Simulation summary

[r2SCAN molecular dynamics] GaP (F-43m), recoiling Ga atom, bonded to 4 P, 144-atom cell at 0 K, kicked about 3° off [100], 53° from pointing at a bonded neighbour, on a line that passes 1.8 Å from the P atom 4.2 Å ahead, one trajectory after a recoil of 18.8 eV: time of maximum potential energy = 205.3 fs, displacement of the primary knock-on atom from its lattice site at maximum potential energy = 3.47 angstrom, Ga–Ga distance of closest approach in the simulation cell = 1.95 angstrom, d_min(Ga–P) reached in the cell = 2.00 angstrom, P–P distance of closest approach in the simulation cell = 2.43 angstrom
[r2SCAN molecular dynamics] BN, recoiling N atom, hexagonal BN structure, bonded to 3 B, 192-atom cell at 0 K, at r2SCAN+rVV10's lattice, kicked about 3° off [0001], 88° from pointing at a bonded neighbour, on a line that passes 0.2 Å from the B atom 3.2 Å ahead, one trajectory after a recoil of 32.6 eV: time of maximum potential energy = 13.1 fs, displacement of the primary knock-on atom from its lattice site at maximum potential energy = 2.27 angstrom, B–B distance of closest approach in the simulation cell = 1.97 angstrom, d_min(B–N) reached in the cell = 1.01 angstrom, N–N distance of closest approach in the simulation cell = 1.52 angstrom